Sr2AlVO6 (strontium aluminum vanadium oxide) (space group Fm-3m) by PBEsol → isotropic Poisson ratio (VRH) 0.236, vL (polycrystal) 8.034 km s⁻¹, polycrystalline transverse sound velocity 4.722 km s⁻¹, elastic-constant Debye temperature TD 703.3 K
Sc-Pd-Ni compound ScPdNi4 (space group F-43m) by HSE06 → isotropic Poisson ratio (VRH) 0.294, vL (polycrystal) 5.789 km s⁻¹, polycrystalline transverse sound velocity 3.126 km s⁻¹, elastic-constant Debye temperature TD 446.1 K
CsTcF6 (space group Fm-3m) by AM05 → isotropic Poisson ratio (VRH) 0.383
IrPt2Ni (space group Pmmm) by PBEsol → isotropic Poisson ratio (VRH) 0.339, vL (polycrystal) 4.738 km s⁻¹, polycrystalline transverse sound velocity 2.339 km s⁻¹, elastic-constant Debye temperature TD 326.5 K
zincblende MgSe by PBEsol → isotropic Poisson ratio (VRH) 0.358, vL (polycrystal) 4.557 km s⁻¹, polycrystalline transverse sound velocity 2.142 km s⁻¹, elastic-constant Debye temperature TD 241.8 K
SrTiF6 (strontium titanium fluoride) (space group Fm-3m) by PBEsol → isotropic Poisson ratio (VRH) 0.338
Sc3InO (space group Pm-3m) by r2SCAN → isotropic Poisson ratio (VRH) 0.240, vL (polycrystal) 6.210 km s⁻¹, polycrystalline transverse sound velocity 3.630 km s⁻¹, elastic-constant Debye temperature TD 461.2 K
Zr-Au-Ga compound Zr6AuGa (space group Pm-3) by PBEsol → isotropic Poisson ratio (VRH) 0.279, vL (polycrystal) 4.895 km s⁻¹, polycrystalline transverse sound velocity 2.710 km s⁻¹, elastic-constant Debye temperature TD 330.9 K
K2PdH6 (potassium palladium hydride) (space group Fm-3m) by PBEsol → isotropic Poisson ratio (VRH) 0.269, vL (polycrystal) 3.468 km s⁻¹, polycrystalline transverse sound velocity 1.950 km s⁻¹, elastic-constant Debye temperature TD 264.0 K
Ba2AuAs (space group Fm-3m) by r2SCAN → isotropic Poisson ratio (VRH) 0.259, vL (polycrystal) 3.112 km s⁻¹, polycrystalline transverse sound velocity 1.774 km s⁻¹, elastic-constant Debye temperature TD 185.4 K
Co-Pt-Ni compound Co3Pt3Ni2 (space group Fmmm) by PBEsol → isotropic Poisson ratio (VRH) 0.293, vL (polycrystal) 5.234 km s⁻¹, polycrystalline transverse sound velocity 2.833 km s⁻¹, elastic-constant Debye temperature TD 406.9 K
Ti4N (titanium nitride) (space group Pm-3m) by PBEsol → isotropic Poisson ratio (VRH) 0.275, vL (polycrystal) 7.707 km s⁻¹, polycrystalline transverse sound velocity 4.296 km s⁻¹, elastic-constant Debye temperature TD 591.0 K